We ran HLE16 on NaBrF₂ (P6₃/mmc) (at 8 GPa) and found that its orientationally averaged electronic relative permittivity εr,∞ is 2.225 and its static refractive index n(0) averaged over directions is 1.492.
When InGeTe₂ (R3̄m) (+1% uniaxial strain along [1-100]) is calculated with HSE, the cell volume per atom is 28.2 Å³ per atom.
We ran GGA-PBEsol on Ti4WIr3 (I4/mmm) and found that its lowest zone-centre optic mode frequency (negative when imaginary) is 101.6 cm⁻¹, its phonon-limited in-plane resistivity ρab at room temperature is 24.77 uOhm cm, its phonon-limited electrical resistivity ρc at room temperature is 36.87 uOhm cm, its electron-phonon interaction constant lambda is 0.402 and its electron MFP at room temperature is 6.104 nm.
When WH (tungsten monohydride) (P6₃/mmc) (-3% biaxial strain in the (0001) plane) is calculated with HISS+SOC, the calculated Eg is 0.00 eV.